Computed values

With r²SCAN, we obtain for Ru4CuPtAl6 [#12] a crystallographic density D_x of 8.588 g/cm3, a mean nearest-neighbour distance of 2.551 Å, a unit-cell parameter a of 8.316 Å, a b of 6.108 Å, a c-axis length of 6.613 Å and a lattice angle β of the conventional cell of 108.3 °.
Calculations on ScNiF6 [#148] (pressurized to 3 GPa) with r²SCAN yield an average volume per atom of 12 Å³/atom.
With r²SCAN, we obtain for YScAlN3 [#156] an enthalpy of formation of -1.7 eV atom⁻¹.
Calculations on Zr3PtS4Se4 [#156] with rVV10 yield an orientationally averaged effective hole mass (harmonic average) of 0.529 m0 and a highest Γ-point phonon frequency of the simulation cell of 301.0 cm-1.